Calculations on AgPbSbSe3 (space group P3m1) (temperature: 600) with PET-MAD, anharmonic (SCPH), on a structure that the potential relaxed and DFT didn't yield a lowest static frequency in the superlattice at 600 K by SCPH in a learned potential of -24 cm⁻¹, a static frequency of the softest mode that doubles the cell at 600 K by SCPH in a learned potential of -24 cm⁻¹, a static frequency of the lowest optical mode at Γ at 600 K by SCPH in a learned potential of 37 cm⁻¹, a static frequency of the lowest optical mode at Γ, if it's polar, at 600 K by SCPH in a learned potential of 37 cm⁻¹, an anharmonicity σ, with zero-point motion, at 600 K by SCPH in a learned potential of 0.58 and a volume at 600 K by SCPH in a learned potential of 26.97 Å³ per atom.